| Formula | Symmetry | Case | experiment | Theory | Remark | Result |
|---|---|---|---|---|---|---|
| monoclinic Be2Hg4Te5Se | Cm | - | - | HSE06 | - | formation enthalpy -0.36 eV per atom |
| delta-AuSn | P63/mmc | - | - | MACE-MPA-0 (machine-learned potential) | without LO-TO splitting | highest Γ-point phonon frequency 143 1/cm |
| tetragonal Ga2S2Te | I41md | uniaxial strain ∥ [100]: +1.5% | - | WC | - | energy difference ΔE with respect to the unstrained lattice 0.789 meV/atom; longitudinal stress in uniaxial tension (+) or compression (−) 0.762 GPa |
| trigonal zinc(II) sulfide (ZnS) | P3m1 | +2% biaxial strain in (11-20), no Poisson relaxation | unstrained ZnS (F-43m): static permittivity = 8 (polycrystal, hot-pressed, at 8.5-12 GHz) | PBEsol | - | static εr 9.5 |
| trigonal TiMnTe4 | P-3m1 | pressure: 1.5 GPa | - | rVV10 | - | lowest ω_opt(Γ) (< 0 if imaginary) 30.11 1/cm |
| zircon-type titanium orthosilicate | - | - | - | GLLB-SC | - | theoretical electronic band gap 4.82 eV |
| tetragonal LaOs2Al2B | P4/mmm | - | - | TM | - | theoretical electronic band gap 0.00 eV |
| YCuTe2 | P3m1 | - | - | HSE06 | - | formation enthalpy -1.13 eV per atom |
| monoclinic CsRb2Ir3S6 | Cm | - | - | r2SCAN | doubtful | electron effective mass m* 0.46 mₑ |
| cubic Sr4S3Se | Pm-3m | - | - | WC | - | hole conductivity effective mass (directional harmonic mean) 0.478 mₑ |
| double perovskite barium magnesium tungstate | - | - | - | LDA | - | theoretical lowest direct band-gap energy E_dir 2.842 eV |
| tetragonal GeSi4C5 | I-4m2 | - | - | BLYP | - | theoretical lowest direct band-gap energy E_dir 1.898 eV |
| Pt3Ge2 | P-3m1 | on the lattice of Rh3Ge2 | - | HSE06 | - | density of electronic states g(E) within roughly 0.2 eV on either side of the Fermi level 0.467 states/eV per atom |
| LaAgO3 | R-3c | - | - | r2SCAN | - | theoretical electronic band gap 0.00 eV |
| scheelite-type YVO4 | I41/a | -1% biaxial strain in the (100) plane | unstrained YVO4 (I41/amd): band gap = 3.8 eV | HSE06 | - | theoretical electronic band gap 4.36 eV |
| hexagonal BiCuO2 | P63/mmc | - | - | PET-OMAD-S (machine-learned potential) | - | Hill-averaged shear modulus GH 18.77 GPa; aggregate Young's modulus Y (VRH) 53.09 GPa; C11 127.3 GPa; C12 68.96 GPa; C13 92.28 GPa; C33 218.6 GPa |